Compound; Space group; System; measured; Method; Remark; Result
ZnRh2O4 (zinc rhodium oxide); Fd-3m; V_{Rh}^{0} defect, 56-atom supercell, elemental reference states; -; DFT (r2SCAN); -; ΔEf 1.98 eV
Pd2Si (palladium silicide); P-62m; (10-10) surface, 11.1 Å thick layer; Pd2Si (P-62m): work function 5.1 eV (approximate mid-value of reported values); DFT (LDA); -; WF 5.08 eV
AlAs (aluminum arsenide); -; thin film exposing the (001) face, roughly 8 Å in thickness, outermost Al sites occupied by In; -; DFT (LDA); -; density of states N(E) averaged over approximately EF ± 0.2 eV 0.427 states/eV per atom
ordered Ta0.5Nb0.5Cr2; F-43m; Hf_{Ta} defect, 1/4 substitution; -; DFT (PBEsol); doubtful; density of states N(E) averaged over approximately EF ± 0.4 eV 0.904 states/eV per atom
ordered W0.75Mo0.25Se1.5Te0.5; P3m1; P_{Se} defect (site 1 of 6), 5.56% P-doped; -; DFT (PBEsol); doubtful; "net spin magnetic moment per cell 0.440 Bohr magnetons; largest atomic spin magnetic moment 0.137 Bohr magnetons"
CoRuAl2; P4/mmm; (1 1 0) surface, 6.2 Å thick layer; -; SevenNet-0 (machine-learned potential); -; E_surf 2.34 J m-2
Sc2FeCoO6; R3; -; -; DFT (PBEsol); -; "calculated density 4.863 g/cm³; average nearest-neighbour interatomic distance 1.944 angstrom; unit cell dimension a 5.120 angstrom; mean separation ⟨d⟩ between scandium and its 6 closest neighbors 2.110 angstrom"
Tl3Ag; Fm-3m; -; -; PBE+D3(BJ); -; mean atomic volume 26.3 Å^3/atom